Computed values

Calculations on perovskite SrZrO3 with 1 Mg for Zr and 2 Nb for Zr in 8 formula units (lowest arrangement found, stress-free, space group P-1) with r²SCAN+rVV10 (remark: not checked against measurements) yield a normalised weight w_O at the valence band edge of 0.95, a normalised weight w_Nb at the conduction band edge of 0.58, a normalised weight w_Zr at the conduction band edge of 0.25 and a normalised weight w_O at the conduction band edge of 0.13. With r²SCAN+rVV10, we obtain for the perovskite modification of KNbO3 ((111) film at -2% biaxial strain, space group R3m) (remark: not checked against measurements) a normalised weight w_O at the valence band edge of 1, a normalised weight w_Nb at the conduction band edge of 0.85 and a normalised weight w_O at the conduction band edge of 0.13.